Computed values

Calculations on Zn substituting for Ni in Ni2B (I4/mcm) (1 in 16) with r2SCAN meta-GGA yield an electronic density of states near the Fermi level (within about 0.4 eV) of 0.556 states/eV per atom.

Calculations on a neutral B vacancy defect (site 2 of 2) in iron nickel boride FeNiB2 (I-4m2) (calculated in a cell of 32 atoms) with DFT (PBEsol) yield a maximum displacement of a host atom from its unrelaxed position of 0.087 Å.

Calculations on a (010)-oriented surface of yttrium scandium indium nitride YScInN3 (Imm2) (slab thickness = 4.7 Å) with DFT (PBE) yield an E_surf of 0.83 J/m².

Calculations on a neutral Nb vacancy defect in niobium(III) nitride (Amm2) (32-atom supercell at -0.75% (11-20) epitaxial strain) with DFT (PBE) yield an electronic density of states near the Fermi level (within about 0.4 eV) of 0.234 states/eV per atom.

Calculations on an ultrathin sheet of tantalum tungsten sulfide TaWS4 (Cm) (2-layer) with r2SCAN+rVV10 yield a cleaving energy of 0.40 J/m².

Calculations on palladium monosilicide(001) surface (P4/nmm) (slab thickness = 20.1 Å) with DFT (PBE) yield a work function Φ of 4.04 eV.

With PBE+D4, we obtain for ordered Ga0.75Al0.25Sb(010) surface (Cm) (slab thickness = 10.8 Å) an ionisation energy of 4.54 eV.

With PET-OMAD-S (machine-learned potential), we obtain for a (10-11)-oriented surface of strontium aluminum silicide SrAl2Si2 (P-3m1) (slab thickness = 6.5 Å) an E_surf of 1.01 J/m².